First-principles data

According to harmonic transition-state theory on optB88-vdW//rev-vdW-DF2, the elementary step Ti(C2H5)Cl3* → Ti(C2H4)Cl3* + H* on the Al-terminated (110) surface of γ-TiAl (remark: the same calculation in rev-vdW-DF2 missed its lab check on barriers; further bonds break past the saddle) has a 200 °C forward rate constant, log10(k/s⁻¹) of 4.6, a 300 °C forward rate constant, log10(k/s⁻¹) of 6.1, a 400 °C forward rate constant, log10(k/s⁻¹) of 7.1 and a lg(k_rev/s⁻¹) at 300 °C, site-normalised, unit coverages of 6.3.

According to RPBE//r2SCAN+rVV10, the reaction O-H* + O-BCl2* → (O)2BCl* + HCl (later ligand exchange; following O-H* + BCl3 → O-BCl2* + HCl; the grafted B is bonded to one O and one OH of the surface) on amorphous InGaZnO4 with 6.9 OH per nm² (1.16 nm² cell) (remark: not checked against measurements; one patch of a glass that a learned potential made; the initial surface has a lower form) has an energy of reaction to the separated products of -0.08 eV and a reaction energy to the adsorbed products, before desorption of -0.13 eV.

At the HSE06 on r2SCAN+rVV10 geometries level, a free-standing (001) slab of polar orthorhombic (Pca21) HfO2 with 2 cation layers (1×2 slab, polar c axis, 1 extra O²⁻ on the as-cut positive face and as many missing from the as-cut negative face per 52 Å² cell) (remark: not checked against measurements; the film left that phase as it relaxed, and what it became depends on the search) shows a slab energy in excess of the bulk crystal divided by the total area of both surfaces of 1.266 J/m^2, an E − E(bulk monoclinic P21/c) of 1107.5 meV per cation and a vacuum level (VL) offset of the +P face with respect to the −P face of 0.00 eV.

According to r2SCAN ΔSCF on r2SCAN+rVV10 geometries, a surface O atom (bonded to 3 Ru, and to Hf of the adsorbate; 0.1 Å above the adsorbate-free surface's top heavy atom) beside intact adsorbed HfCp(NMe2)3 on (2×2)-O/Ru(0001) (0.25 ML, hcp hollow) (adsorbed at an areal density of 0.99/nm²) (remark: its lab check passed, but had no case like this) has a binding energy of the O 1s photoemission line (zero at the Fermi level, calibrated using one measured line) of 530.63 eV.

According to rev-vdW-DF2//r2SCAN+rVV10, the reaction [C4H9S]* + MoCp2H2 → H* + [C4H9S]MoH(C5H5)2 (MoCp2H2 = bis(cyclopentadienyl)dihydridomolybdenum) at a full inhibitor layer of butanethiol (bound by BuSH → C4H9S* + ½ H2; 5.9 per nm²) on clean Mo(110) (1.54 nm² of surface per supercell) (remark: not checked against measurements; a higher saddle may lie on the way; other bonds change too; the top may be a constrained point on the way into the layer) has a saddle-point energy relative to the isolated reactants of 5.07 eV.

According to r2SCAN meta-GGA, the B-S pair (B(Si)–S(O)) in alpha-quartz silicon dioxide (charge 0, C1 symmetry, atom: the defect's B, with 3 O as neighbours) has an on-site force constant along the stiffest axis (all other atoms fixed) of 47.2 eV/Å², an on-site IFC (intermediate axis, other atoms fixed) of 46.1 eV/Å² and a minimum principal value of the onsite force-constant tensor Φ_ii (all other atoms clamped) of 8.46 eV/Å².

According to PBEsol on rescaled r2SCAN geometries (VASP), zirconium occupying the silicon site at a triple Shockley fault with (5,3) stacking on the (0001) plane of silicon carbide (space group No. 186) (polytype: 4H, Zhdanov order: towards the Si face, charge: 0, reference: same defect at the cubic site in bulk) (remark: not checked against measurements) has a segregation energy E_seg (negative if favorable) in locally cubic stacking, 0.9 Å from the fault center on the anion-face side of 0.166 eV, an E_site at d = 1.6 Å from the fault center (cation-face side, hexagonal layer) of 0.219 eV and a segregation energy in a cubic-stacked layer 4.1 Å from the fault centre towards the cation face of 0.013 eV.

According to r2SCAN with a full core hole, an O atom (neighbours Ga at 1.86 Å (which has 4 O), Zn at 1.99 Å (4 O), Zn at 2.00 Å (5 O), In at 2.42 Å (6 O); 2.08 Å from the defect) at an O vacancy (charge +2; the missing O was bonded to 2 In and 2 Zn; nearest metals Zn at 2.3 Å, In at 2.4 Å, Zn at 2.5 Å, In at 2.6 Å and Zn at 3.0 Å) in amorphous indium gallium zinc oxide with an atomic ratio of In:Ga:Zn = 5:1:6 (remark: such values missed their lab check; a learned potential made the glass) has an E_onset(with defect) − E_onset(without defect) for the same atom's O K-edge absorption of 0.06 eV and a defect-induced shift of the same atom's O K-edge absorption centroid of 0.17 eV.

At the DFT (PBEsol) level, perovskite BaTiO3 with 4 Zr for Ti in 8 formula units (one quasi-random cell, stress-free, space group Cc) (remark: not checked against measurements) shows a lowest optical phonon frequency ω(Γ) for the 40-atom cell with no LO-TO correction of 55 cm-1 and a max. optical phonon freq. at Γ (40-atom cell, no NAC) of 831 cm-1.

At the r2SCAN+rVV10 level, the reaction SiHCl3(g) → SiHCl2* + Cl* (dissociative adsorption) at the two atoms of one dimer (bare Si and bare Si) on otherwise bromine-covered silicon (001)-(2×1) surface (slab model with a 2.36 nm² lateral cell) shows a difference in zero-point energy between the transition state and the adsorbed state of -0.01 eV, a ΔE_ZPE of the TS with respect to the separated reactants of 0.01 eV, a ΔE_ZPE of adsorption, prior to reaction of 0.02 eV and a ZPE(product) − ZPE(separated reactants) of 0.04 eV.

At the r2SCAN+rVV10 level, a surface Ir atom (bonded to 9 Ir, and to C of the adsorbate; 0.1 Å above the adsorbate-free surface's top heavy atom) beside intact adsorbed Ru(EtCp)2 on clean Ir(111) (adsorbed at an areal density of 0.98/nm²) (remark: partly dissociated, with a bond stretched by over 18%; at best metastable, as a reacted form is lower) shows a lower end of the Ir–Ir bond-length range of 2.73 Å, a longest Ir–Ir bond of 2.76 Å and a surface–adsorbate Ir–C bond length of 2.07 Å.

According to PBE0-D3(BJ)/SMD//B3LYP-D4 with no outer waters, the aqueous conversion of [VOF2(H2O)3] (distorted octahedral, doublet) to [VOF2(H2O)2] (trigonal bipyramidal, doublet) (water in the balanced reaction taken as liquid) (remark: not checked against measurements) has a standard free energy change ΔG° at 25 °C of -13.7 kJ/mol.

At the rev-vdW-DF2//r2SCAN+rVV10 level, the reaction ethanedithiol → C2H5S2* + H* (by S-H scission, opening one of the surface's Si-N bonds; ethanedithiol = 1,2-ethanedithiol) on amorphous Si3N4 with 4.3 NH2 and 4.3 NH per nm² (1.16 nm² cell) (remark: r2SCAN+rVV10 missed its lab check on barriers; a lower path may exist; its edge-sharing tetrahedra may be unusually reactive; one patch of a glass that a learned potential made; the slab has a lower form) shows an energy barrier with respect to the adsorbed state of 0.53 eV and a saddle-point energy relative to the isolated reactants of -0.20 eV.

According to HSE06 on r2SCAN geometries, a Zn atom (neighbours O at 1.91, 1.97, 2.06, 2.10 and 2.47 Å; nearest metal Zn at 2.91 Å; 3.53 Å from the defect) at interstitial H (charge 0; as H on metal; nearest metals Zn at 1.9 Å, Zn at 1.9 Å, Zn at 2.8 Å, Ga at 2.9 Å and Ga at 3.4 Å) in gallium zinc oxide (amorphous, 1 Ga per 2 Zn) (remark: a learned potential made the glass; the structure isn't a minimum in HSE06; this form is never the stable one in HSE06) has a l = 0 component of the spin population in the atom's PAW augmentation sphere of -0.001 electrons, an atomic p spin population (PAW sphere) of 0.000 electrons and an atomic d spin population ρ_d within the PAW radius of 0.002 electrons.

At the r2SCAN+rVV10 level, a lone Ta adatom on Ti-terminated TiN(111) with nothing else adsorbed (unreacted on the surface) (remark: this method missed its lab check; the program warned about an electronic state; the slab's magnetism may be an artefact) shows an energy required to remove the adatom from the surface to vacuum as a free atom of 6.21 eV.

According to rev-vdW-DF2//r2SCAN+rVV10, the CH4/InP(110) adsorption system with a bare substrate (undissociated, 0.68 molecules/nm²) (remark: the same calculation in r2SCAN+rVV10 missed its lab check) has an adsorption energy (negative if bound) of -0.16 eV.

According to r2SCAN with HSE06 band edges, Hf at the Bi position in Aurivillius-phase SBT (space group No. 36) (optimal growth conditions for doping, Hf at -6.91 eV and Bi at 0 eV on a chemical-potential scale where the pure elements are 0) (remark: not checked against measurements) has a defect formation energy at the valence band maximum (q = +1) of -1.25 eV and a defect formation energy with E_F halfway between the VBM and CBM of 0.64 eV.

At the r2SCAN+rVV10 level, the 180° domain wall on (100) in polar orthorhombic (Pca21) Hf0.5Zr0.5O2 (with the tetragonal pattern reversed and the polar layers shifted by half a cell, cations ordered in planes that alternate along c) shows a Hf mean bond length (domain interior) of 2.144 Å, a Zr mean bond length (domain interior) of 2.160 Å, a mean bond distance around Hf atoms at the domain wall of 2.216 Å, a mean bond distance around Zr atoms at the domain wall of 2.145 Å, a mean bond length of Hf at the moving wall's transition state of 2.205 Å and a mean bond length of Zr at the moving wall's transition state of 2.170 Å.